DFT results

HSE06 hybrid DFT run on Bi₄La₃Ni₃ in I4̄3d, No. 220 finished: calculated band gap = 0.00 eV